Simulation summary

Si on Zr's site in amorphous Ru50Zr50, mean over sites; PBEsol on r²SCAN geometries (remark: not checked against measurements; a learned potential made the glass; only 1 site gave a value; sites were chosen for an easy hop of the host's atom); solute–vacancy binding energy for an adjacent Zr vacancy (positive = attraction): 0.02 eV; Em (hop into adjacent Zr vacancy): 0.20 eV